Computed values

Within LAK, Al2BaO6Ti [P4/mmm, #123] (with the lattice vectors of BaAl2HfO6) is found to have a reciprocal of the direction-averaged inverse hole effective mass of 2.022 m_e.

ordered Ba0.5Sr0.5Sn2O3 [Amm2, #38] was studied in TASK, where its reciprocal of the direction-averaged inverse hole effective mass equals 0.409 m_e.

Within r²SCAN+SOC, Cd4Mg3Se7 [R3m, #160] (with the lattice vectors of Mg3Zn4Se7) is found to have a reciprocal of the direction-averaged inverse hole effective mass of 0.377 m_e.

Within PBEsol+D3(BJ), C4H5I3O3 [P-1, #2] (at 6 GPa) (remark: doubtful) is found to have a reciprocal of the direction-averaged inverse hole effective mass of 0.851 m_e.

ordered AlTeCl0.5Br0.5 [Cm, #8] was studied in vdW-DF-cx, where its reciprocal of the direction-averaged inverse hole effective mass equals 0.498 m_e.

Mg2Ge2P3As [C2] was studied in PBEsol+D3, where its reciprocal of the direction-averaged inverse hole effective mass equals 0.243 m_e.

Ba2SiO4 [P21/m] (-2.4% biaxial strain in the (100) plane) was studied in DFT (LDA) (remark: doubtful), where its reciprocal of the direction-averaged inverse hole effective mass equals 4.872 m_e.

F6RhSb [R-3, #148] was studied in DFT-PBEsol, where its reciprocal of the direction-averaged inverse hole effective mass equals 3.706 m_e.

Ge4H8N2S2 [C2/c, #15] was studied in rVV10, where its reciprocal of the direction-averaged inverse hole effective mass equals 2.494 m_e, its Voigt–Reuss–Hill shear modulus equals 6.65 GPa, its Hill-averaged Young's modulus equals 17.05 GPa and its VRH Poisson's ratio equals 0.281.

AgCuBi2O2S2 [P-4m2] was studied in DFT (LDA), where its reciprocal of the direction-averaged inverse hole effective mass equals 0.509 m_e.

LiTaO3 [Pm-3m] was studied in LDA (VWN) (remark: doubtful), where its reciprocal of the direction-averaged inverse hole effective mass equals 1.640 m_e.

ordered Ag2CdSi0.5Ge0.5S4 [Pm, #6] was studied in DFT-PBEsol, where its reciprocal of the direction-averaged inverse hole effective mass equals 0.568 m_e.